compound & symmetry & system & theory & remark & result \\
\hline
a-C:H (36% H) containing one added Al atom & - & mean over cells' lowest sites & r²SCAN+rVV10 on r²SCAN geometries & not checked against measurements; the glass is a bond-switching model; an electronic state is unsure; charge or spin leaves the guest in some cells & transition level above valence band (+1/0) 0.52 eV \\
the gas-phase reaction Ni(PF3)4 → Ni(PF3)3 + PF3 & - & - & a collision-limit estimate on ωB97M-V//PBE0-D3(BJ) with Lindemann falloff & not checked against measurements & log10 of an upper bound on the rate constant in s⁻¹ (300 °C, in 100 Pa of N2) 6.4 \\
gas-phase ion-pair formation e⁻ + TiMeCl → TiCl⁺ + CH3⁻ + e⁻ & - & - & r²SCAN-D4//ωB97X-D3(BJ) & not checked against measurements & thermochemical threshold energy at 0 K 9.87 eV \\
hydroxylated monoclinic ZrO2(-111) facet bearing 4.5 bridging OH groups per square nanometer & - & reaction O-H* + HfCp(NMe2)3 → O-Hf(C5H5)(NMe2)2* + HNMe2 (HfCp(NMe2)3 = (cyclopentadienyl)tris(dimethylamido)hafnium), 1.33 nm² cell & optB88-vdW//r²SCAN+rVV10 & not checked against measurements & reaction energy (from the separated reactants to the adsorbed products) -3.97 eV; reaction energy (from the separated reactants to the separated products) -2.56 eV; desorption energy of the gaseous product 1.40 eV \\
the aqueous equilibrium [VOF3(H2O)]⁻ + F⁻ ⇌ [VOF4(H2O)]²⁻ & - & - & r²SCAN-D4/SMD//B3LYP-D4 with 12 explicit outer waters & the same calculation in ωB97M-V/SMD missed its lab check; the method's mean absolute error on like measurements is 1.9 log units & log10 of the binding constant at 25 °C 2.1 \\
AlN(0001), with NH2 on three in four of the top Al atoms and NH3 on the rest & - & reaction N-H* + Hf(MeCp)2Me(OMe) → N-Hf(MeCp)2Me* + MeOH (with that N pulled off the surface, so that the unit has no bond to the surface; Hf(MeCp)2Me(OMe) = methoxo(methyl)bis(methylcyclopentadienyl)hafnium), 1.00 nm² cell & r²SCAN+rVV10 & not checked against measurements; a product has no bond to the surface, and might desorb; the polar slab has an unscreened field & reaction energy (from the separated reactants to the adsorbed products) 1.23 eV; reaction energy (from the separated reactants to the separated products) 1.76 eV; desorption energy of the gaseous product 0.53 eV \\
hydrogenated amorphous silicon carbonitride (a-SiCN:H, 21 at.% H, Si46N32C26H28 cell) & - & reaction Si-H + NH3 → Si-NH2 + H2 of one molecule with one Si-H bond, at one 1.49 Å bond picked for a low transition state, with the attacked Si bonded to 1 H and 3 N, and the leaving H to 1 Si & rev-vdW-DF2 on r²SCAN+rVV10 geometries & not checked against measurements; the glass is a bond-switching model; this glass's gap and easiest reactions may be those of defects & energy of the molecule beside the bond before it reacts (relative to the free gas and the empty glass) -0.46 eV \\
loss of one H atom from adsorbed CH3CHOH to the Cu(111) surface, leaving CH2CHOH* and H* & - & - & harmonic transition-state theory on rev-vdW-DF2 & this method missed its lab check on barriers & log10 of the forward rate constant in s⁻¹ (200 °C) 7.3; log10 of the forward rate constant in s⁻¹ (300 °C) 8.5; log10 of the forward rate constant in s⁻¹ (400 °C) 9.4; log10 of the backward rate constant in s⁻¹ (300 °C, per site at unit coverages) 6.7 \\
gas-phase dissociative electron attachment e⁻ + ZnEt(OtBu) → ZnEt + OtBu⁻ & - & - & B2GP-PLYP-D3(BJ)//ωB97X-D3(BJ) & not checked against measurements & thermochemical threshold energy at 0 K 2.02 eV \\
amorphous InGaZnO4 (cooled at 270 K/ps) & - & In atom (bonded to 5 O; 3.48 Å from the defect) at interstitial H (charge -1; as H on metal; nearest metals Ga at 1.8 Å, Zn at 1.8 Å, Zn at 2.0 Å, Ga at 2.7 Å and In at 3.5 Å) & r2SCAN & not checked against measurements; a learned potential made the glass; usually not the lowest form at this charge; without the cell's charged background, about 0.2 eV higher per unit of positive charge; with the core hole its sign may differ & initial-state In 1s binding-energy shift (relative to its element's mean in the defect-free film) -0.23 eV; initial-state In 1s binding-energy shift (relative to the same atom without the defect) -0.29 eV \\
[Ta(NH2O)(OH)4(H2O)](aq) & - & distorted pentagonal bipyramidal, singlet, ligand bound by 1 O on N and 1 amine N; ligand, in any protonation state: hydroxylamine & ωB97M-V/SMD//B3LYP-D4 with no outer waters & - & intrinsic atomic orbital charge on Ta 1.91 e; intrinsic atomic orbital charge on the NH2O ligand -0.27 e; mean intrinsic atomic orbital charge per hydroxide ligand -0.45 e; intrinsic atomic orbital charge on the water ligand 0.17 e; intrinsic atomic orbital charge on the most positive H 0.436 e \\
Ir(CO)⁻ formation by gas-phase elimination of atomic F from IrF(CO)⁻ & - & - & ωB97M-V//ωB97X-D3(BJ) & not checked against measurements; unsure, as CCSD(T) disagrees; includes a large, rough spin-orbit shift & dissociation energy at 0 K 6.30 eV \\
layered hexagonal (held flat) AlN with Ca on 4.17% of the cation sites and Ta on 2.08% of the cation sites & - & stress-free, one quasi-random Al45Ca2TaN48 cell & r2SCAN & not checked against measurements & energy relative to the wurtzite phase 209.9 meV per formula unit \\
F* on Al/Rh-terminated RhAl(110) & - & 1.3 F atoms/nm², most stable site & rev-vdW-DF2 & this method missed its lab check on pure metals; has an imaginary mode, so a lower structure may lie near & adsorption energy (F taken from gaseous HF minus ½ H2, negative if exothermic) -0.89 eV \\
SiH2CH2CHCH2(ads) → SiHCH2CHCH2(ads) + H(ads) on Si-terminated CoSi2(111) & - & - & rev-vdW-DF2 & not checked against measurements & reaction energy (each species adsorbed separately) -0.22 eV \\
gas-phase dissociation AlH(NHMe) → AlH + NHMe & - & - & ωB97M-V//ωB97X-D3(BJ) & not checked against measurements & bond dissociation energy at 0 K 2.59 eV \\
H loss from cyclo[C(CH2CH3)CH2CH2CH2CHCH]* to the surface, giving cyclo[C(CH2CH3)CH2CH2CHCHCH]* + H*, on Mo(321) & - & - & r²SCAN+rVV10//rev-vdW-DF2 & the same calculation in rev-vdW-DF2 missed its lab check & activation barrier from the adsorbed reactant 0.61 eV \\
non-crystalline Si3N4 with 4.3 surface NH2 and 4.3 surface NH per square nanometer & - & reaction [C5H7O2]* + Hf(MeCp)2Me2 → Me* + [C5H7O2]Hf(MeCp)2Me (Hf(MeCp)2Me2 = dimethylbis(methylcyclopentadienyl)hafnium) at a full inhibitor layer of acetylacetone (enol) (bound by Hacac + NH2* → C5H7O2* + NH3; 3.4 per nm²), less one molecule per cell,, 1.16 nm² cell, gas at 10 Pa & transition-state theory on optB88-vdW//r²SCAN+rVV10 & not checked against measurements; from a constrained structure, not a true saddle; its edge-sharing tetrahedra may be unusually reactive; one patch of a glass that a learned potential made; the final products' energy is unknown; the slab has a lower form; with estimated vibrations & log10 of the net rate per site in s⁻¹, ignoring competing reactions (150 °C) -39.0; log10 of the net rate per site in s⁻¹, ignoring competing reactions (250 °C) -32.2; log10 of the net rate per site in s⁻¹, ignoring competing reactions (350 °C) -27.5 \\
Mn2(CO)10 adsorbed on hydroxylated α-cristobalite SiO2(101) with 4.9 single Si–OH groups per nm² & - & coverage 0.61 per nm², intact & HSE06-D3//r²SCAN+rVV10 & the same calculation in r2SCAN+rVV10 missed its lab check & adsorption energy (negative if bound) -0.78 eV \\
Mo3Si & Pm-3n & O_i, another low site, O next to 1 Si and 3 Mo, 1.25 Å from the nearest ideal Si site & r2SCAN & - & vibrational energy ħω of O in the fixed host (lowest of three modes) 55 meV; vibrational energy ħω of O in the fixed host (middle of three modes) 55 meV; vibrational energy ħω of O in the fixed host (highest of three modes) 87 meV \\
H transfer from adsorbed HCHO to the surface, leaving adsorbed HCO, on Ir(111) already bearing 1.9 MeCp ligands per square nanometer & - & 1.61 nm² cell & rev-vdW-DF2 & this method missed its lab check on clean surfaces' barriers; the saddle is mainly another motion than the bond's breaking & activation barrier from the adsorbed reactant 0.14 eV; reverse activation barrier from the separately adsorbed products 0.69 eV \\
atomic Al adsorbed on Al-terminated RuAl(100) precovered with 20.5 O per nm² & - & 1.07 nm² cell & r²SCAN+rVV10//rev-vdW-DF2 & the same calculation in rev-vdW-DF2 missed its lab check on clean surfaces; the surface itself rearranges; an adsorbed state may be short-lived; the layer has a lower arrangement that the search missed; may include a further rebuilding of the surface & formation energy (against Al(s)) -2.95 eV; change in adsorption energy from the clean surface (positive if weaker) -4.00 eV \\
the reaction CH3CH2CH2CH* → CH3CH2CH2C* + H* on Al/Ni-terminated NiAl(110) & - & - & r²SCAN+rVV10//rev-vdW-DF2 & not checked against measurements & reaction energy (each species adsorbed separately) -0.42 eV \\
scission of surface-bound Al(C2H5)F2 into surface-bound AlF2 and C2H5 on the Al/Co termination of CoAl(110) & - & - & rev-vdW-DF2 & this method missed its lab check; an earlier saddle may be higher; no saddle was found on the path & energy of the proposed path's top above the adsorbed reactant 0.14 eV; energy of the proposed path's top relative to the gas-phase reactant -1.62 eV \\